DFT results

1. Na₂CdGeSe₂Te₂ (Fmm2, #42): OFR2 (remark: doubtful: the gap is so narrow that the bands may be inverted) orientationally averaged effective hole mass (harmonic average) 0.801 m₀
2. C2H12F6N6Ti (C2/m): r2SCAN+D3(BJ) lowest optical-branch frequency at the BZ center (negative for an imaginary mode) 48.10 cm^-1